Calculated properties

Q: What does r2SCAN meta-GGA give for an In atom (bonded to 5 O and 1 H; to 5 O without the defect; 1.87 Å from the defect) at an O vacancy holding one H (charge -1; as H on metal; the missing O was bonded to 3 In; nearest metals In at 1.9 Å, In at 2.0 Å, In at 2.2 Å, Zn at 3.0 Å and In at 3.1 Å) in InGaZnO4 (amorphous) (remark: such values missed their lab check, which had only other elements; a learned potential made the glass; it may ionize in a larger cell; metals trap two of the electrons, and in HSE06 such forms are almost never as stable as charge +1)?
A: The C_Q(¹¹⁵In) is -250 MHz and the quadrupolar asymmetry is 0.53.

Task: estimate the r2SCAN with semicore states result for an In atom (bonded to 6 O at 2.12 to 2.44 Å) in non-crystalline In–Ga–Zn oxide with [In]:[Ga]:[Zn] = 5:1:3 (sample 2, generated by quenching, no defect introduced) (remark: such values missed their lab check, which had only other elements; a learned potential made the glass).
Answer: C_Q(¹¹⁵In) -207 MHz

Task: estimate the HSE06 on r2SCAN geometries result for an In atom (bonded to 5 O; 3.25 Å from the defect) at interstitial H (charge +1; as a hydroxyl; nearest metals Zn at 2.2 Å, Zn at 2.6 Å, In at 2.6 Å, In at 2.7 Å and In at 2.8 Å) in non-crystalline In–Ga–Zn oxide with [In]:[Ga]:[Zn] = 4:2:3 (remark: such values missed their lab check, which had only other elements; a learned potential made the glass).
Answer: C_Q(¹¹⁵In) 181 MHz

Q: What does HSE06 on r2SCAN geometries give for an In atom (bonded to 5 O at 2.09 to 2.16 Å) in non-crystalline In–Ga–Zn oxide with [In]:[Ga]:[Zn] = 1:1:2 (sample 2, generated by quenching, no defect introduced) (remark: such values missed their lab check, which had only other elements; a learned potential made the glass)?
A: The C_Q(¹¹⁵In) is -191 MHz.

Task: estimate the HSE06 on r2SCAN geometries result for an In atom (bonded to 6 O at 2.12 to 2.38 Å) in non-crystalline In–Ga–Zn oxide with [In]:[Ga]:[Zn] = 3:1:2 (sample 2, generated by quenching, no defect introduced) (remark: such values missed their lab check, which had only other elements; a learned potential made the glass).
Answer: C_Q(¹¹⁵In) 215 MHz

Q: What does r2SCAN meta-GGA give for an In atom (bonded to 6 O at 2.10 to 2.34 Å) in amorphous In-Ga-Zn oxide (In:Ga:Zn = 2:1:1) (defect-free, quenched sample 2) (remark: such values missed their lab check, which had only other elements; a learned potential made the glass)?
A: The C_Q(¹¹⁵In) is -103 MHz and the quadrupolar asymmetry is 0.44.

Q: What does HSE06 on r2SCAN geometries give for an In atom (bonded to 6 O; 3.81 Å from the defect) at an O vacancy (charge +2; the missing O was bonded to 2 In and 2 Zn; nearest metals Zn at 1.8 Å, Zn at 2.4 Å, In at 2.6 Å, Zn at 2.6 Å and In at 2.7 Å) in amorphous InZnO_x (In/Zn = 1/3) (remark: such values missed their lab check, which had only other elements; a learned potential made the glass)?
A: The C_Q(¹¹⁵In) is -116 MHz.

Q: What does HSE06 on r2SCAN geometries give for an In atom (bonded to 4 O and 1 H; to 5 O without the defect; 1.99 Å from the defect) at an O vacancy holding one H (charge +1; as H on metal; the missing O was bonded to 3 In; nearest metals In at 2.1 Å, In at 2.1 Å, In at 2.1 Å, Ga at 3.5 Å and In at 3.8 Å) in amorphous In-Ga-Zn oxide (In:Ga:Zn = 3:1:1) (remark: such values missed their lab check, which had only other elements; a learned potential made the glass)?
A: The C_Q(¹¹⁵In) is -126 MHz.

Task: estimate the LAK on r2SCAN geometries result for an In atom (with a share of the trapped electrons; neighbours O at 2.13, 2.13 and 2.14 Å; nearest metal In at 2.76 Å; 3.46 Å from the defect) at interstitial H (charge -1; as a hydroxyl; nearest metals Zn at 2.4 Å, Zn at 2.4 Å, Ga at 3.1 Å, In at 3.4 Å and Ga at 3.4 Å) in non-crystalline In–Ga–Zn oxide with [In]:[Ga]:[Zn] = 1:1:4 (remark: such values missed their lab check, which had only other elements; a learned potential made the glass; metals trap two of the electrons, and in HSE06 such forms are almost never as stable as charge +1).
Answer: C_Q(¹¹⁵In) -366 MHz and quadrupolar asymmetry 0.36

Q: What does r2SCAN meta-GGA give for an In atom (bonded to 5 O at 2.11 to 2.21 Å) (the higher in coupling of 2 such) in non-crystalline In–Ga–Zn oxide with [In]:[Ga]:[Zn] = 2:3:1 (sample 2, generated by quenching, no defect introduced) (remark: such values missed their lab check, which had only other elements; a learned potential made the glass)?
A: The C_Q(¹¹⁵In) is -105 MHz and the quadrupolar asymmetry is 0.29.

Task: estimate the r2SCAN meta-GGA result for an In atom (bonded to 5 O; 3.16 Å from the defect) at interstitial H (charge +1; as a hydroxyl; nearest metals Zn at 2.4 Å, In at 2.5 Å, Zn at 2.6 Å, In at 2.7 Å and Zn at 2.7 Å) in amorphous In-Zn oxide (In:Zn = 1:1) (remark: such values missed their lab check, which had only other elements; a learned potential made the glass; includes a lasting rearrangement of the glass).
Answer: C_Q(¹¹⁵In) -315 MHz and quadrupolar asymmetry 0.36

Task: estimate the HSE06 on r2SCAN geometries result for an In atom (bonded to 5 O at 2.08 to 2.15 Å) in non-crystalline In–Ga–Zn oxide with [In]:[Ga]:[Zn] = 2:1:2 (sample 1, generated by quenching, no defect introduced) (remark: such values missed their lab check, which had only other elements; a learned potential made the glass).
Answer: C_Q(¹¹⁵In) 293 MHz

Task: estimate the HSE06 on r2SCAN geometries result for an In atom (with a share of the trapped electrons; neighbours O at 2.07, 2.11 and 2.16 Å; nearest metal In at 2.80 Å; 1.76 Å from the defect) at an O vacancy (charge 0; the missing O was bonded to 4 In; nearest metals In at 1.8 Å, In at 2.0 Å, In at 2.6 Å, In at 3.0 Å and In at 3.7 Å) in In2O3 (amorphous) (remark: such values missed their lab check, which had only other elements; a learned potential made the glass; it may ionize in a larger cell).
Answer: C_Q(¹¹⁵In) 243 MHz and quadrupolar asymmetry 0.63

Task: estimate the r2SCAN meta-GGA result for an In atom (bonded to 5 O; 3.48 Å from the defect) at an O vacancy (charge +2; the missing O was bonded to 2 In and 1 Ga; nearest metals In at 2.5 Å, In at 2.6 Å, Ga at 2.9 Å, Ga at 3.1 Å and In at 3.5 Å) in amorphous In-Ga oxide (In:Ga = 3:1) (remark: such values missed their lab check, which had only other elements; a learned potential made the glass; the sign means little, as η is near 1).
Answer: C_Q(¹¹⁵In) 371 MHz and quadrupolar asymmetry 1

Q: What does LAK on r2SCAN geometries give for an In atom (bonded to 6 O; to 5 O without the defect; 3.23 Å from the defect) at interstitial H (charge +1; as a hydroxyl; nearest metals Zn at 2.4 Å, Zn at 2.4 Å, In at 2.7 Å, In at 2.8 Å and In at 2.8 Å) in non-crystalline In–Ga–Zn oxide with [In]:[Ga]:[Zn] = 2:1:3 (remark: such values missed their lab check, which had only other elements; a learned potential made the glass)?
A: The C_Q(¹¹⁵In) is 250 MHz.

Task: estimate the r2SCAN meta-GGA result for an In atom (bonded to 5 O at 2.07 to 2.29 Å) in amorphous In-Ga-Zn oxide (In:Ga:Zn = 10:1:1) (defect-free, quenched sample 4) (remark: such values missed their lab check, which had only other elements; a learned potential made the glass).
Answer: C_Q(¹¹⁵In) -273 MHz and quadrupolar asymmetry 0.36

Task: estimate the LAK on r2SCAN geometries result for an In atom (bonded to 5 O; 3.69 Å from the defect) at an O vacancy holding two H (charge +2; as one H on metal and a hydroxyl; the missing O was bonded to 3 In and 1 Zn; nearest metals Zn at 1.9 Å, In at 2.1 Å, In at 2.2 Å, In at 2.4 Å and In at 3.6 Å) in non-crystalline In–Ga–Zn oxide with [In]:[Ga]:[Zn] = 4:1:1 (remark: such values missed their lab check, which had only other elements; a learned potential made the glass).
Answer: C_Q(¹¹⁵In) -201 MHz

Q: What does HSE06 on r2SCAN geometries give for an In atom (bonded to 6 O; to 5 O without the defect; 3.57 Å from the defect) at interstitial H (charge -1; as H on metal; nearest metals In at 1.8 Å, In at 2.1 Å, Ga at 3.3 Å, Zn at 3.4 Å and In at 3.6 Å) in non-crystalline In–Ga–Zn oxide with [In]:[Ga]:[Zn] = 2:2:1 (remark: such values missed their lab check, which had only other elements; a learned potential made the glass; usually not the lowest form at this charge)?
A: The C_Q(¹¹⁵In) is -331 MHz.

Q: What does HSE06 on r2SCAN geometries give for an In atom (bonded to 6 O; 2.80 Å from the defect) at interstitial H (charge +1; as a hydroxyl; nearest metals Zn at 2.3 Å, In at 2.6 Å, In at 2.7 Å, In at 2.8 Å and In at 2.8 Å) in amorphous InZnO_x (In/Zn = 2/1) (remark: such values missed their lab check, which had only other elements; a learned potential made the glass)?
A: The C_Q(¹¹⁵In) is 210 MHz.

Q: What does r2SCAN meta-GGA give for an In atom (bonded to 5 O; 2.75 Å from the defect) at interstitial H (charge +1; as a hydroxyl; nearest metals Ga at 2.4 Å, Ga at 2.5 Å, In at 2.7 Å, Ga at 2.8 Å and Ga at 3.0 Å) in amorphous InGaO_x (In/Ga = 1/5) (remark: such values missed their lab check, which had only other elements; a learned potential made the glass; the sign means little, as η is near 1)?
A: The C_Q(¹¹⁵In) is 244 MHz and the quadrupolar asymmetry is 0.97.